Computed values

Compound, Symmetry, System, Functional, Remark, Hole mass (harmonic mean over directions) [m_e]
Ca2MoWO8, I-4, 1 + 1 superlattice, MVS, doubtful, 2.153